Calculated properties

hydroxylated hexagonal La2O3(0001), with 10.0 OH per nm², C atom (bonded to O and 2 C) of intact adsorbed acetylacetone (enol), coverage 0.83 per nm² / r²SCAN ΔSCF on r²SCAN+rVV10 geometries (remark: its lab check passed, but had no case like this; one of several forms of this termination; the surface is metastable, as it has a lower form; at best metastable, as a reacted form is lower; a bond of the surface opens; a little less sure, as it converged slowly) / C 1s BE (vs. E$_{vac}$ of the adsorbate-free surface, one-point calibration to experiment) 289.97 eV
bare θ-TaN(0001), ending in Ta, C atom (in C5HF6O2; bonded to 3 F and C; one of 2 alike) of reacted hexafluoroacetylacetone (enol) (split into C5HF6O2 (on Ta) and H (on Ta)), at a coverage of 1.12/nm² / RPBE ΔSCF on r²SCAN+rVV10 geometries (remark: its lab check passed, but had no case like this; the surface is metastable, as it has a lower form; other products may be lower) / binding energy of the C 1s photoemission line (zero at the Fermi level, calibrated using one measured line) 291.24 eV
hydroxylated bixbyite Y2O3(111), with 3.1 bridging OH per nm², C atom (in C2H5Zn; bonded to 2 H, C and Zn) of the adsorbed product of the step O-H* + ZnEt2 → O-ZnEt* + C2H6, coverage 0.52 per nm² / r²SCAN ΔSCF on r²SCAN+rVV10 geometries (remark: its lab check passed, but had no case like this; the product may have lower forms) / C 1s BE (vs. E$_{vac}$ of the adsorbate-free surface, one-point calibration to experiment) 288.04 eV
OH-terminated m-HfO$_2$($\bar{1}$11) (terminal OH: 2.3 nm⁻², bridging OH: 2.3 nm⁻²), C atom (in C4H12NSi; bonded to 3 H and C; one of 2 alike) of the adsorbed product of the step O-H* + SiH2(NEt2)2 → O-SiH2(NEt2)* + HNEt2, at a coverage of 0.76/nm² / HSE06 ΔSCF on r²SCAN+rVV10 geometries (remark: its lab check passed, but had no case like this; the product may have lower forms) / C 1s BE (vs. E$_{vac}$ of the adsorbate-free surface, one-point calibration to experiment) 289.81 eV
Si$_{0.5}$Ge$_{0.5}$(100) passivated with OH on the Si end and H on the Ge end of every dimer, switching sides from one dimer to the next in the row, C atom (in C5H2F6O2; bonded to O and 2 C) of reacted hexafluoroacetylacetone (enol) (inserted into a surface Ge-Si bond), at a coverage of 0.82/nm² / r²SCAN ΔSCF on r²SCAN+rVV10 geometries (remark: its lab check passed, but had no case like this; one random arrangement of the alloy; other products may be lower; less sure, as electrons probably drifted into a level that the hole pulls down) / C 1s BE (vs. E$_{vac}$ of the adsorbate-free surface, one-point calibration to experiment) 291.07 eV
adsorbate-free 4H-SiC(11$\bar{2}$0) surface, surface C atom (bonded to C and 3 Si; 0.1 Å above the adsorbate-free surface's top heavy atom) beside adsorbed atomic O, at a coverage of 0.93/nm² / r²SCAN ΔSCF on r²SCAN+rVV10 geometries (remark: a bond of the surface opens) / C 1s BE (vs. E$_{vac}$ of the adsorbate-free surface, one-point calibration to experiment) 289.51 eV / C 1s CLS relative to the substrate component 1.70 eV / C 1s initial-state shift vs. the substrate line 1.87 eV / final-state contribution to the C 1s core-level shift relative to the substrate peak -0.17 eV
pristine tungsten (110) substrate, C atom (bonded to H and 2 C, and to W of the surface; one of 2 alike) of intact adsorbed benzotriazole, at a coverage of 0.88/nm² / r²SCAN ΔSCF on r²SCAN+rVV10 geometries (remark: its lab check passed, but had no case like this) / binding energy of the C 1s photoemission line (zero at the Fermi level, calibrated using one measured line) 284.03 eV
AlN(0001) with 0.75 F per top-layer Al atom, C atom (bonded to O, and to Al of the surface) of intact adsorbed CO, at a coverage of 1.00/nm² / r²SCAN ΔSCF on r²SCAN+rVV10 geometries (remark: its lab check passed, but had no case like this; the slab has an unscreened polarization field; the slab's own field lowers the top's lines by roughly 0.55 eV against the substrate's; a bond of the surface opens; less sure, as electrons probably drifted into a level that the hole pulls down) / C 1s BE (vs. E$_{vac}$ of the adsorbate-free surface, one-point calibration to experiment) 295.35 eV
bare monoclinic ZrO2(-111), C atom (bonded to 3 H and C; 1.9 Å above the adsorbate-free surface's top heavy atom; one of 2 alike) of intact adsorbed AlEt3, coverage 0.75 per nm² / PBEsol ΔSCF on r²SCAN+rVV10 geometries (remark: its lab check passed, but had no case like this) / C 1s BE (vs. E$_{vac}$ of the adsorbate-free surface, one-point calibration to experiment) 289.59 eV
OH-terminated anatase TiO$_2$(001) (4.7 terminal OH nm⁻²), C atom (in C2H6Ga; bonded to 3 H and Ga; one of 2 alike) of the adsorbed product of the step O-H* + GaMe3 → O-GaMe2* + CH4, at a coverage of 0.78/nm² / PBEsol ΔSCF on r²SCAN+rVV10 geometries (remark: its lab check passed, but had no case like this; the real surface's full reconstruction is left out; the product may have lower forms) / C 1s BE (vs. E$_{vac}$ of the adsorbate-free surface, one-point calibration to experiment) 288.72 eV
clean (10$\bar{1}$0) surface of GaN, C atom (in CH3AlCl; bonded to 3 H and Al) of reacted AlMe2Cl (split into CH3AlCl (on Ga and N) and CH3 (on Ga)), at a coverage of 1.01/nm² / PBEsol ΔSCF on r²SCAN+rVV10 geometries (remark: its lab check passed, but had no case like this; other products may be lower) / C 1s BE (vs. E$_{vac}$ of the adsorbate-free surface, one-point calibration to experiment) 288.53 eV
Si(111) surface with each topmost Si atom capped by one CH$_3$, C atom (in CF2; bonded to 2 F, and to C and Si of the surface) of reacted CF2 (turned into C2H3F2 (with CH3 from the slab, on Si)), at a coverage of 0.87/nm² / HSE06 ΔSCF on r²SCAN+rVV10 geometries (remark: other products may be lower) / C 1s BE (vs. E$_{vac}$ of the adsorbate-free surface, one-point calibration to experiment) 292.65 eV
(0001) surface of β-Si$_3$N$_4$ with OH and NH coverages of 6.0 and 6.0 nm⁻², C atom (in C8H25N4Ti; bonded to 3 H and N; one of 8 alike) of reacted Ti(NMe2)4 (turned into C8H25N4Ti (with H from the slab, on O)), at a coverage of 0.67/nm² / r²SCAN ΔSCF on r²SCAN+rVV10 geometries (remark: its lab check passed, but had no case like this; the surface is metastable, as it has a lower form; other products may be lower) / C 1s BE (vs. E$_{vac}$ of the adsorbate-free surface, one-point calibration to experiment) 290.76 eV
hydroxyl-terminated bixbyite In$_2$O$_3$(111) with 3.4 bridging OH groups per square nanometer, C atom (in C2H6Ga; bonded to 3 H and Ga; C-Ga 1.95 Å) of the adsorbed product of the step O-H* + GaMe3 → O-GaMe2* + CH4, at a coverage of 0.56/nm² / r²SCAN ΔSCF on r²SCAN+rVV10 geometries (remark: its lab check passed, but had no case like this; the product may have lower forms) / C 1s BE (vs. E$_{vac}$ of the adsorbate-free surface, one-point calibration to experiment) 287.71 eV
pristine copper (111) substrate, C atom (bonded to 2 H, C and Ru) of intact adsorbed RuCpEt(CO)2, at a coverage of 1.14/nm² / r²SCAN ΔSCF on r²SCAN+rVV10 geometries (remark: its lab check passed, but had no case like this) / binding energy of the C 1s photoemission line (zero at the Fermi level, calibrated using one measured line) 284.08 eV
pristine molybdenum (110) substrate, C atom (bonded to O and 2 C, and to Mo of the surface; C-O 1.42 Å, C-C 1.47 to 1.51 Å, C-surface Mo 2.36 Å; one of 2 alike) of intact adsorbed Ru(acac)3, at a coverage of 0.65/nm² / PBEsol ΔSCF on r²SCAN+rVV10 geometries (remark: its lab check passed, but had no case like this; partly dissociated, with a bond stretched by over 18%; at best metastable, as a reacted form is lower) / binding energy of the C 1s photoemission line (zero at the Fermi level, calibrated using one measured line) 285.62 eV
hydroxylated (010) surface of β-Ga$_2$O$_3$ with OH densities of 5.8 nm⁻² (terminal) and 5.8 nm⁻² (bridging), C atom (in C4H10AlO; bonded to H, O and 2 C) of the adsorbed product of the step O-H* + AlMe2(OiPr) → O-AlMe(OiPr)* + CH4, at a coverage of 0.73/nm² / r²SCAN ΔSCF on r²SCAN+rVV10 geometries (remark: its lab check passed, but had no case like this; the product may have lower forms) / C 1s BE (vs. E$_{vac}$ of the adsorbate-free surface, one-point calibration to experiment) 291.39 eV
dehydrated a-SiO$_2$ (strained, exposed Si sites, 1.4 free OH nm⁻²), C atom (bonded to 3 H and N; one of 10 alike) of intact adsorbed Ta(NMe2)5, at a coverage of 0.69/nm² / PBEsol ΔSCF on r²SCAN+rVV10 geometries (remark: its lab check passed, but had no case like this; one small patch, and a learned potential made the glass; the surface is metastable, as it has a lower form; at best metastable, as a reacted form is lower) / C 1s BE (vs. E$_{vac}$ of the adsorbate-free surface, one-point calibration to experiment) 291.64 eV
pristine platinum (111) substrate, C atom (in CH2O; bonded to 2 H and O, and to Pt of the surface) of the adsorbed product of the step OMe* → H2C=O* + H* (earlier: OMe is adsorbed alone), at a coverage of 0.94/nm² / RPBE ΔSCF on r²SCAN+rVV10 geometries (remark: the program warned about the relaxation's electronic state; the product may have lower forms) / binding energy of the C 1s photoemission line (zero at the Fermi level, calibrated using one measured line) 284.59 eV
H-terminated Ge(100)-(2×1) (one H per dimer atom), C atom (in C6H18N3Zr; bonded to 3 H and N; one of 6 alike) of the adsorbed product of the step Ge-H* + Zr(NMe2)4 → Ge-Zr(NMe2)3* + HNMe2, at a coverage of 0.78/nm² / r²SCAN ΔSCF on r²SCAN+rVV10 geometries (remark: its lab check passed, but had no case like this; the product may have lower forms) / C 1s BE (vs. E$_{vac}$ of the adsorbate-free surface, one-point calibration to experiment) 290.95 eV
amorphous InGaZnO$_4$ with a surface OH density of 6.9 nm⁻², C atom (in C6H16N2Zr; bonded to 3 H and N; one of 2 alike) of the adsorbed product of the step O-H* + O-Zr(NEtMe)3* → (O)2Zr(NEtMe)2* + HNEtMe (earlier: Zr(NEtMe)4 binds at O-H and loses NEtMe as HNEtMe), at a coverage of 0.86/nm² / r²SCAN ΔSCF on r²SCAN+rVV10 geometries (remark: its lab check passed, but had no case like this; one small patch, and a learned potential made the glass; the surface is metastable, as it has a lower form; the product may have lower forms) / C 1s BE (vs. E$_{vac}$ of the adsorbate-free surface, one-point calibration to experiment) 290.18 eV
TiN(111) slab capped by a complete layer of NH in place of the next N plane, C atom (bonded to 3 H and C; one of 2 alike) of intact adsorbed AlMe2(OiPr), at a coverage of 1.08/nm² / r²SCAN ΔSCF on r²SCAN+rVV10 geometries (remark: its lab check passed, but had no case like this; an idealized termination; the hole is probably overscreened in this small cell) / binding energy of the C 1s photoemission line (zero at the Fermi level, calibrated using one measured line) 285.63 eV
clean a-Al$_2$O$_3$ slab, C atom (bonded to H, 2 C and Ru; one of 10 alike) of intact adsorbed RuCp2, at a coverage of 0.90/nm² / HSE06 ΔSCF on r²SCAN+rVV10 geometries (remark: its lab check passed, but had no case like this; one small patch, and a learned potential made the glass; a bond of the surface opens) / C 1s BE (vs. E$_{vac}$ of the adsorbate-free surface, one-point calibration to experiment) 291.98 eV
pristine titanium (0001) substrate, C atom (in C4MoO4; bonded to O and Mo, and to 3 Ti of the surface; one of 3 alike) of reacted Mo(CO)6 (split into C4MoO4 (on Ti), C (on Ti), O (on Ti) and CO (on Ti)), at a coverage of 0.84/nm² / RPBE ΔSCF on r²SCAN+rVV10 geometries (remark: its lab check passed, but had no case like this; other products may be lower) / binding energy of the C 1s photoemission line (zero at the Fermi level, calibrated using one measured line) 284.04 eV